[DFT-r2SCAN] Sr2Sn3O8 in C2/m: rms displacement along one axis at 0 K (Sr) = 0.039 Å, rms displacement along one axis at 0 K (Sn) = 0.031 Å, rms displacement along one axis at 0 K (O) = 0.055 Å
[DFT-r2SCAN] Cd2GeSiP4 in I-4: rms displacement along one axis at 0 K (Cd) = 0.044 Å, rms displacement along one axis at 0 K (Ge) = 0.040 Å, rms displacement along one axis at 0 K (Si) = 0.048 Å, rms displacement along one axis at 0 K (P) = 0.049 Å
[DFT-r2SCAN] BaGe4O9 in P321: rms displacement along one axis at 0 K (Ba) = 0.040 Å, rms displacement along one axis at 0 K (Ge) = 0.035 Å, rms displacement along one axis at 0 K (O) = 0.057 Å
[DFT-r2SCAN] Mg2HgS3 in Fdd2: rms displacement along one axis at 0 K (Mg) = 0.060 Å, rms displacement along one axis at 0 K (Hg) = 0.045 Å, rms displacement along one axis at 0 K (S) = 0.054 Å